Calculated properties

* tetragonal LiBa₂ScPb₂ intermetallic in P4̄m2: DFT (r2SCAN) calculated density 6.05 g/cm³, formation energy ΔEcp relative to the most competing phases -46 meV/atom, E_coh 3.24 eV per atom
* monoclinic rubidium gadolinium chloride RbGdCl₄ in P2/c: DFT (LDA) attenuation length at a wavelength of 30.4 nm from time-dependent DFT 55.3 nm, attenuation length at a wavelength of 58.4 nm from time-dependent DFT 11.8 nm, TD-DFT reflectivity R at λ = 30.4 nm 0.44 %, TD-DFT reflectivity R at λ = 58.4 nm 6.0 %, attenuation length at λ = 30.4 nm normalized to its value at λ = 58.4 nm 4.7